Simulation summary

1. P21/c monoclinic phase of Hf0.5Zr0.5O2 with Si dopants occupying 6.25% of cation sites, clamped to the polar phase's (001) plane at +3% biaxial strain, in its own lowest orientation, one quasi-random Hf15Zr15Si2O64 cell: r²SCAN+rVV10 effective coordination number of silicon 4.0, average bond length of Si 1.670 angstrom, effective coordination number of hafnium 6.4, average bond length of Hf 2.125 angstrom, effective coordination number of zirconium 6.5, average bond length of Zr 2.140 angstrom
2. HfO2 in the monoclinic P21/c structure, Si content 6.25% of cation sites, uncompensated oxygen-vacancy content 1.56% of oxygen sites, stress-free, one quasi-random Hf30Si2O63 cell: r²SCAN+rVV10 effective coordination number of silicon 3.9, average bond length of Si 1.758 angstrom, effective coordination number of hafnium 6.5, average bond length of Hf 2.114 angstrom, effective coordination number of oxygen 3.1, average bond length of O 2.081 angstrom
3. antipolar orthorhombic (Pbca) ZrO2 with Si on 12.5% of the cation sites, with the dopants filling adjacent cation planes in turn, normal to the polar phase's c axis, stress-free, Zr28Si4O64 cell: r²SCAN+rVV10 effective coordination number of silicon 4.6, average bond length of Si 1.723 angstrom, effective coordination number of zirconium 6.7, average bond length of Zr 2.144 angstrom, effective coordination number of oxygen 2.9, average bond length of O 2.044 angstrom
4. polar orthorhombic (Pca21) Hf0.5Zr0.5O2 with Si on 3.12% of the cation sites, stress-free, one quasi-random Zr16Hf15SiO64 cell: r²SCAN+rVV10 effective coordination number of silicon 4.6, average bond length of Si 1.757 angstrom, effective coordination number of hafnium 6.7, average bond length of Hf 2.129 angstrom, effective coordination number of zirconium 6.7, average bond length of Zr 2.144 angstrom
5. Si-doped tetragonal HfO2 (P42/nmc) with 12.5% of the cation sites substituted, stress-free, one quasi-random Hf28Si4O64 cell: r²SCAN+rVV10 (remark: the tetragonal cell is distorted, and is tetragonal only on average) effective coordination number of silicon 4.2, average bond length of Si 1.685 angstrom, effective coordination number of hafnium 6.3, average bond length of Hf 2.112 angstrom, effective coordination number of oxygen 2.7, average bond length of O 2.008 angstrom
6. P21/c monoclinic phase of ZrO2 with Si dopants occupying 6.25% of cation sites, clamped to the polar phase's (111) plane at +3% biaxial strain, in its own lowest orientation, one quasi-random Zr30Si2O64 cell: r²SCAN+rVV10 effective coordination number of silicon 4.9, average bond length of Si 1.778 angstrom, effective coordination number of zirconium 6.5, average bond length of Zr 2.137 angstrom, effective coordination number of oxygen 3.1, average bond length of O 2.092 angstrom
7. (Al,Si):Hf0.5Zr0.5O2, tetragonal P42/nmc, 6.25% Al plus 3.12% Si cation-site substitution with compensating vacancies on 1.56% of O sites, stress-free, one quasi-random Zr15Hf14Al2SiO63 cell: r²SCAN+rVV10 (remark: the tetragonal cell is distorted, and is tetragonal only on average) effective coordination number of silicon 4.0, average bond length of Si 1.639 angstrom, effective coordination number of oxygen 3.1, average bond length of O 2.082 angstrom
8. monoclinic (P21/c) ZrO2 with Si on 12.5% of the cation sites, stress-free, one quasi-random Zr28Si4O64 cell: r²SCAN+rVV10 (remark: the monoclinic phase is strongly distorted; a more distorted form of the stress-free monoclinic phase is lower) effective coordination number of silicon 4.4, average bond length of Si 1.706 angstrom, effective coordination number of zirconium 6.3, average bond length of Zr 2.122 angstrom, effective coordination number of oxygen 2.7, average bond length of O 2.017 angstrom